First-principles data

The neutral Vac_{Cr} defect in V2Cr2GaSe8 [Imm2] (simulation box of 26 atoms) was studied in HSE06, where its DOS near EF (about ±0.4 eV) equals 0.129 states/eV per atom, its spin polarization around the Fermi energy equals 81.02 %, its net spin magnetic moment per cell equals 12 Bohr magnetons and its highest spin magnetic moment among all atomic sites equals 3.133 Bohr magnetons.